Y3Ge5Br (I-4m2), (001) surface
functional: r²SCAN+rVV10
surface energy: 0.2 J/m²